- CH3N4⁺ = CH2N4 + H⁺ in aqueous solution, ligand, in any protonation state: tetrazolate: ωB97M-V/SMD//B3LYP-D4 with 12 explicit outer waters (remark: the method's mean absolute error on like measurements is 1.1 log units) pKa at 25 °C -1.7, standard Gibbs energy of reaction at 25 °C -9.9 kJ/mol
- acid dissociation equilibrium [Ga(C2H3N3)(H2O)5]³⁺ ⇌ [Ga(C2H3N3)(OH)(H2O)4]²⁺ + H⁺ in water, ligand, in any protonation state: 1,2,4-triazole: LC-ωPBE-D3(BJ)/SMD//B3LYP-D4 with no outer waters and a literature proton hydration energy (remark: the same calculation in ωB97M-V/SMD missed its lab check; the method's mean absolute error on like measurements is 4.1 log units) pKa at 25 °C -1.1
- the aqueous equilibrium [AsO2(OH)2]⁻ ⇌ [AsO3(OH)]²⁻ + H⁺: LC-ωPBE-D3(BJ)/SMD//B3LYP-D4 with no outer waters and a literature proton hydration energy (remark: the same calculation in ωB97M-V/SMD missed its lab check; the method's mean absolute error on like measurements is 4.1 log units) pKa at 25 °C 14.6
- reaction [Ru(C2HO4)(H2O)5]²⁺ ⇌ [Ru(C2O4)(H2O)4]⁺ + H2O + H⁺ in aqueous solution, ligand, in any protonation state: oxalate: LC-ωPBE-D3(BJ)/SMD//B3LYP-D4 with no outer waters and a literature proton hydration energy (remark: the same calculation in ωB97M-V/SMD missed its lab check; the method's mean absolute error on like measurements is 4.1 log units) pKa at 25 °C -8.3
- aqueous-phase conversion of [TaF5(OH)]⁻ to [TaOF5]²⁻ with release of H⁺: ωB97M-V/SMD//B3LYP-D4 with 12 explicit outer waters (remark: this method missed its lab check; the method's mean absolute error on like measurements is 1.6 log units) pKa at 25 °C 5.5, standard Gibbs energy of reaction at 25 °C 31.4 kJ/mol
- the aqueous equilibrium [Ga(C6H5O2)(H2O)4]²⁺ ⇌ [Ga(C6H4O2)(H2O)4]⁺ + H⁺, ligand, in any protonation state: catecholate: LC-ωPBE-D3(BJ)/SMD//B3LYP-D4 with no outer waters and a literature proton hydration energy (remark: the same calculation in ωB97M-V/SMD missed its lab check; the method's mean absolute error on like measurements is 4.1 log units) pKa at 25 °C -2.9
- aqueous-phase conversion of [TaCl2(OH)4]⁻ to [TaOCl2(OH)3]²⁻ with release of H⁺: ωB97M-V/SMD//B3LYP-D4 with 12 explicit outer waters plus a DLPNO-CCSD(T) correction found without them (remark: the same calculation in ωB97M-V/SMD missed its lab check; the method's mean absolute error on like measurements is 1.9 log units) pKa at 25 °C -0.2
- formation of [TiF3(OH)2]⁻ from aqueous [TiF3(OH)(H2O)2] with release of H2O and H⁺: PBE0-D3(BJ)/SMD//B3LYP-D4 with no outer waters and a literature proton hydration energy (remark: the same calculation in ωB97M-V/SMD missed its lab check; the method's mean absolute error on like measurements is 4.1 log units) pKa at 25 °C 4.5
- the aqueous equilibrium [WO(OH)(H2O)4]²⁺ ⇌ [WO(OH)2(H2O)3]⁺ + H⁺: ωB97M-V/SMD//B3LYP-D4 with no outer waters and a literature proton hydration energy (remark: this method missed its lab check; the method's mean absolute error on like measurements is 4.1 log units) pKa at 25 °C -8.2, standard Gibbs energy of reaction at 25 °C -46.7 kJ/mol
- acid dissociation equilibrium [Ru(NH3)2(H2O)4]³⁺ ⇌ [Ru(NH3)2(OH)(H2O)3]²⁺ + H⁺ in water: LC-ωPBE-D3(BJ)/SMD//B3LYP-D4 with no outer waters and a literature proton hydration energy (remark: the same calculation in ωB97M-V/SMD missed its lab check; the method's mean absolute error on like measurements is 4.1 log units) pKa at 25 °C -2.3
- the aqueous equilibrium [Ba(HO2)(H2O)8]⁺ ⇌ [Ba(HO2)(OH)(H2O)5] + 2 H2O + H⁺, ligand, in any protonation state: peroxide: PBE0-D3(BJ)/SMD//B3LYP-D4 with 12 explicit outer waters (remark: the same calculation in ωB97M-V/SMD missed its lab check; the method's mean absolute error on like measurements is 2.2 log units) pKa at 25 °C 16.1
- acid ionization [Ni(C6H4O2)(H2O)4](aq) ⇌ H⁺(aq) + [Ni(C6H4O2)(OH)(H2O)3]⁻(aq), ligand, in any protonation state: catecholate: ωB97M-V/C-PCM//B3LYP-D4 with no outer waters and a literature proton hydration energy (remark: the same calculation in ωB97M-V/SMD missed its lab check; a structure keeps a stray imaginary mode) pKa at 25 °C 14.5
- acid ionization [NbF4(OH)(H2O)](aq) ⇌ H⁺(aq) + [NbOF4(H2O)]⁻(aq): ωB97M-V/SMD//B3LYP-D4 with 12 explicit outer waters (remark: this method missed its lab check; the method's mean absolute error on like measurements is 1.6 log units; a species often fell apart among outer waters) pKa at 25 °C -4.4, standard Gibbs energy of reaction at 25 °C -25.4 kJ/mol
- acid ionization [TaF4(OH)(H2O)](aq) ⇌ H⁺(aq) + [TaF4(OH)2]⁻(aq): DLPNO-CCSD(T)/CBS//B3LYP-D4 plus ωB97M-V/SMD solvation with no outer waters and a literature proton hydration energy (remark: the same calculation in ωB97M-V/SMD missed its lab check; the method's mean absolute error on like measurements is 4.4 log units) pKa at 25 °C -1.3
- reaction [Al(C2H5NO2)(OH)(H2O)4]²⁺ ⇌ [Al(C2H4NO2)(OH)(H2O)3]⁺ + H2O + H⁺ in aqueous solution, ligand, in any protonation state: glycinate: ωB97M-V/C-PCM//B3LYP-D4 with no outer waters and a literature proton hydration energy (remark: the same calculation in ωB97M-V/SMD missed its lab check) pKa at 25 °C -3.8
- acid ionization [Cu(OH)2(H2O)3](aq) ⇌ H⁺(aq) + [Cu(OH)3(H2O)2]⁻(aq): PBE0-D3(BJ)/SMD//B3LYP-D4 with 12 explicit outer waters (remark: the same calculation in ωB97M-V/SMD missed its lab check; the method's mean absolute error on like measurements is 2.2 log units) pKa at 25 °C 8.5
- the aqueous equilibrium C7H6O2 ⇌ C7H5O2⁻ + H⁺, ligand, in any protonation state: benzoate: ωB97M-V/SMD//B3LYP-D4 with no outer waters and a literature proton hydration energy (remark: this method missed its lab check; the method's mean absolute error on like measurements is 3.0 log units) pKa at 25 °C 5.4, standard Gibbs energy of reaction at 25 °C 31.1 kJ/mol
- reaction [VO2Cl2]⁻ + H2O ⇌ [VO2Cl2(OH)]²⁻ + H⁺ in aqueous solution: PBE0-D3(BJ)/SMD//B3LYP-D4 with 12 explicit outer waters (remark: the same calculation in ωB97M-V/SMD missed its lab check; the method's mean absolute error on like measurements is 2.2 log units) pKa at 25 °C 6.9
- acid dissociation equilibrium [Co(C3H4N2)(H2O)5]³⁺ ⇌ [Co(C3H3N2)(H2O)5]²⁺ + H⁺ in water, ligand, in any protonation state: imidazole: r²SCAN-D4/SMD//B3LYP-D4 with 12 explicit outer waters (remark: the same calculation in ωB97M-V/SMD missed its lab check; the method's mean absolute error on like measurements is 2.6 log units; a ligand is largely a radical, so the oxidation state is only formal; a species may have a lower form) pKa at 25 °C -3.6
- formation of [Ge(HPO4)(OH)3]⁻ from aqueous [Ge(H2PO4)(OH)3(H2O)] with release of H2O and H⁺, ligand, in any protonation state: phosphate: r²SCAN-D4/SMD//B3LYP-D4 with no outer waters and a literature proton hydration energy (remark: the same calculation in ωB97M-V/SMD missed its lab check; the method's mean absolute error on like measurements is 4.0 log units) pKa at 25 °C -0.3
- the aqueous equilibrium [V(OH)2(H2O)4]⁺ ⇌ [V(OH)3(H2O)3] + H⁺: r²SCAN-D4/SMD//B3LYP-D4 with no outer waters and a literature proton hydration energy (remark: the same calculation in ωB97M-V/SMD missed its lab check; the method's mean absolute error on like measurements is 4.0 log units) pKa at 25 °C 8.1
- the aqueous equilibrium [PbCl2(H2O)] + H2O ⇌ [PbCl2(OH)(H2O)]⁻ + H⁺: r²SCAN-D4/SMD//B3LYP-D4 with 12 explicit outer waters (remark: the same calculation in ωB97M-V/SMD missed its lab check; the method's mean absolute error on like measurements is 2.6 log units) pKa at 25 °C 5.4
- acid ionization [TiOCl2(H2O)3](aq) ⇌ H⁺(aq) + [TiOCl2(OH)(H2O)2]⁻(aq): ωB97M-V/C-PCM//B3LYP-D4 with no outer waters and a literature proton hydration energy (remark: the same calculation in ωB97M-V/SMD missed its lab check; a structure keeps a stray imaginary mode) pKa at 25 °C -0.6
- reaction [Mn(NH3)(H2O)6]²⁺ ⇌ [Mn(NH3)(OH)(H2O)4]⁺ + H2O + H⁺ in aqueous solution: r²SCAN-D4/SMD//B3LYP-D4 with no outer waters and a literature proton hydration energy (remark: the same calculation in ωB97M-V/SMD missed its lab check; the method's mean absolute error on like measurements is 4.0 log units) pKa at 25 °C 6.5
- the aqueous equilibrium [Sn(C3H4N2)(H2O)3]²⁺ ⇌ [Sn(C3H4N2)(OH)(H2O)2]⁺ + H⁺, ligand, in any protonation state: pyrazole: DLPNO-CCSD(T)/CBS//B3LYP-D4 plus ωB97M-V/SMD solvation with no outer waters and a literature proton hydration energy (remark: the same calculation in ωB97M-V/SMD missed its lab check; the method's mean absolute error on like measurements is 4.4 log units) pKa at 25 °C -1.1
- the aqueous equilibrium [Cr(HO2)2(H2O)4]⁺ ⇌ [Cr(HO2)2(OH)(H2O)3] + H⁺, ligand, in any protonation state: peroxide: ωB97M-V/SMD//B3LYP-D4 with 12 explicit outer waters (remark: this method missed its lab check; the method's mean absolute error on like measurements is 1.6 log units) pKa at 25 °C 4.7, standard Gibbs energy of reaction at 25 °C 26.6 kJ/mol
- acid dissociation equilibrium [Mo(NH3)(H2O)5]³⁺ ⇌ [Mo(NH3)(OH)(H2O)4]²⁺ + H⁺ in water: ωB97M-V/SMD//B3LYP-D4 with no outer waters and a literature proton hydration energy (remark: this method missed its lab check; the method's mean absolute error on like measurements is 4.1 log units) pKa at 25 °C -1.9, standard Gibbs energy of reaction at 25 °C -10.6 kJ/mol
- acid ionization [Ru(OH)3(H2O)3](aq) ⇌ H⁺(aq) + [Ru(OH)4(H2O)2]⁻(aq): PBE0-D3(BJ)/SMD//B3LYP-D4 with 12 explicit outer waters (remark: the same calculation in ωB97M-V/SMD missed its lab check; the method's mean absolute error on like measurements is 2.2 log units) pKa at 25 °C 7.1
- aqueous equilibrium [RuF5(H2O)]²⁻ ⇌ [RuF5(OH)]³⁻ + H⁺: ωB97M-V/SMD//B3LYP-D4 with 12 explicit outer waters (remark: this method missed its lab check; the method's mean absolute error on like measurements is 1.6 log units) pKa at 25 °C 10.5, standard Gibbs energy of reaction at 25 °C 60.0 kJ/mol
- aqueous-phase conversion of [TeOF4(OH)]⁻ to [TeO2F4]²⁻ with release of H⁺: ωB97M-V/C-PCM//B3LYP-D4 with no outer waters and a literature proton hydration energy (remark: the same calculation in ωB97M-V/SMD missed its lab check) pKa at 25 °C 8.4
- aqueous-phase conversion of [WO2F2(OH)(H2O)]⁻ to [WO2F2(OH)2]²⁻ with release of H⁺: ωB97M-V/SMD//B3LYP-D4 with 12 explicit outer waters plus a DLPNO-CCSD(T) correction found without them (remark: the same calculation in ωB97M-V/SMD missed its lab check; the method's mean absolute error on like measurements is 1.9 log units; a structure keeps a stray imaginary mode) pKa at 25 °C 7.7
- acid ionization [NiF2(H2O)4](aq) ⇌ H⁺(aq) + [NiF2(OH)(H2O)3]⁻(aq): r²SCAN-D4/SMD//B3LYP-D4 with no outer waters and a literature proton hydration energy (remark: the same calculation in ωB97M-V/SMD missed its lab check; the method's mean absolute error on like measurements is 4.0 log units) pKa at 25 °C 14.5